Computed values

We ran HISS on Ni2SeY2(10-11) surface in R-3m (13.4-Å-thick slab) and found that its calculated bandgap is 0.0 eV.
We ran MS-B86bl on a slab cut parallel to the (110) plane of Pd3Te (film thickness ~14 Å) and found that its density of states within about 0.2 eV of the Fermi energy is 0.427 states/eV per atom.
We ran SevenNet-0 (machine-learned potential) on a neutral Mg-on-La antisite in MgLaNi2Si2 in P-3m1 (24-atom cell, from the pure elements) and found that its defect formation enthalpy ΔHf is 2.0 eV.
When LaMg2Sn2Zn2 in R-3m is calculated with DFT-PBEsol, the ΔEf is -0.3 eV per atom.
When Zn substituting for Ga in ScAuGa in P-62m (16.7% Zn) is calculated with vdW-DF-C09 (remark: doubtful), the density of states within about 0.4 eV of the Fermi energy is 0.383 states/eV per atom.
We ran LC-ωPBE on fluorine on the oxygen site (F(O)) (4-fold site) in CaCuO4Pt in Imma (1/16 substitution) (remark: doubtful: the result may have an error that comes from the set-up or the analysis) and found that its calculated largest gap near EF is 1.239 eV and its calculated energy of the lowest unoccupied state relative to the highest occupied state is 0.000 eV.
When FH4K5(100) surface in Immm (7.8-Å-thick slab) is calculated with r²SCAN+rVV10, the valence band maximum below the vacuum level is 3.6 eV.
When silver on the titanium site (Ag(Ti)) in delta′-NTi2 (1/20 substitution) is calculated with hybrid DFT (HSE06), the density of states within about 0.4 eV of the Fermi energy is 0.333 states/eV per atom.
We ran BEEF-vdW on a (010) film of LiFePb2O6 (about 8 Å thick (on the ordered crystal's own axes), with Sn for the outermost Pb) and found that its largest atomic spin magnetic moment is 3.846 μB.
When a neutral missing copper atom (v(Cu)) in Ag3CuI4 in I-42m (32-atom supercell) is calculated with vdW-DF2, the calculated largest gap near EF is 1.127 eV and the calculated energy of the lowest unoccupied state relative to the highest occupied state is 0.000 eV.
When gold on the nickel site (Au(Ni)) (site 1 of 2) in CrNi6Rh in P-6m2 (1/18 substitution) is calculated with DFT-PBEsol, the lattice parameter a is 5.022 Å, the unit cell dimension c is 4.117 Å, the average bond length at the dopant site (12 nearest neighbors) is 2.584 Å and the relative variation of the volume per atom is 2.903 %.
When the (110) surface of ZrTa4C5 in I4/mmm (9.0 Å film) is calculated with DFT-PBEsol, the calculated bandgap is 0.0 eV.
We ran SOGGA on neutral antisite gallium on the zinc sublattice (Ga(Zn)) (site 1 of 2) in GaO4Zn3 in I-42m (pure-element reservoirs, 32-atom supercell) (remark: doubtful: it includes the strain energy of another functional's geometry) and found that its defect formation enthalpy ΔHf is 0.8 eV.
We ran DFT (r2SCAN) on a slab cut parallel to the (11-20) plane of CuGaMn (film thickness ~8 Å) and found that its calculated bandgap is 0.0 eV.
When calcium on the magnesium site (Ca(Mg)) in GeInMg2Sr in I4mm (1/10 substitution) is calculated with MACE-MPA-0 (machine-learned potential), the substitutional energy is 0.1 eV.
In experiments on undoped AlN (zincblende, F-43m), the band gap is 5.34 eV. When Hf substituting for Al in AlN in F-43m (6.25% Hf) is calculated with hybrid DFT (HSE06), the calculated largest gap near EF is 4.389 eV and the calculated energy of the lowest unoccupied state relative to the highest occupied state is 0.000 eV.
When Bi substituting for Se (site 2 of 6) in In3AlSe6 in Cm (1 in 18) is calculated with HSE06+D3(BJ), the calculated energy of the lowest unoccupied state relative to the highest occupied state is 0.000 eV.
When a neutral missing nitrogen atom (v(N)) (3-fold site) in AlB4N5 in I-4 (30-atom supercell) is calculated with hybrid DFT (HSE06), the calculated largest gap near EF is 2.121 eV, the calculated energy of the lowest unoccupied state relative to the highest occupied state is 1.641 eV, the net spin magnetic moment per cell is 1 μB and the largest atomic spin magnetic moment is 0.231 μB.
We ran DFT (r2SCAN) on a neutral missing sulfur atom (v(S)) (site 4 of 4) in Cd4S4TeZn in Imm2 (30-atom supercell) and found that its mean radial displacement of the defect's first coordination shell (positive outward) is -0.184 Å and its greatest distance moved by any host atom is 0.734 Å.
When ordered AlP0.5Sb0.5(110) surface in I-42d (10.3-Å-thick slab) is calculated with DFT (LDA), the electron affinity χ is 4.7 eV.
We ran optB86b-vdW on Mn2Si2Y(100) surface in I4/mmm (7.7-Å-thick slab) and found that its total magnetic moment per atom is 0.8 Bohr magnetons per atom.
When Pb2SSnTe2(11-20) surface in P-3m1 (6.6-Å-thick slab) is calculated with SevenNet-l3i5 (machine-learned potential), the γ_surf is 0.4 J/m^2.
When InRh3 in Pmmn is calculated with rMS-RPBEl, the calculated bandgap is 0.0 eV.
We ran r²SCAN+SOC on the (11-20) surface of Ti2Ru4PtAl3 in R3m (6.4 Å film) and found that its work function is 4.7 eV.
When a neutral missing zirconium atom (v(Zr)) in In5IrZr in P4/mmm (28-atom supercell) is calculated with HSEsol, the density of states within about 0.4 eV of the Fermi energy is 0.286 states/eV per atom.
When O2SbY2 in Fmmm is calculated with MACE-MPA-0 (machine-learned potential), the V/N is 20 Å³/atom.
We ran hybrid DFT (HSE06) on GePtSi2Zr2(100) surface in Pmn2_1 (6.0-Å-thick slab) and found that its density of states within about 0.2 eV of the Fermi energy is 0.393 states/eV per atom.
We ran hybrid DFT (HSE06) on Fe3Ni8(001) surface in C2/m (8.6-Å-thick slab) and found that its calculated bandgap is 0.0 eV.
We ran DFT (r2SCAN) on Ba3Pt7Ga2 in C2/m and found that its density of states within about 0.4 eV of the Fermi energy is 0.364 states/eV per atom.
We ran DFT-PBEsol on FeNiO4Sn in Imma and found that its density of states within about 0.4 eV of the Fermi energy is 0.602 states/eV per atom, its electron spin polarization in an energy window around EF is -37.26 % and its largest atomic spin magnetic moment is 3.271 μB.
When Sr4Al5Ga in Amm2 is calculated with SG4, the V/N is 29 Å³/atom.
When the (11-20) surface of HfWSi2C4 in P3m1 (6.4 Å film) is calculated with DFT (r2SCAN), the γ_surf is 1.7 J/m^2.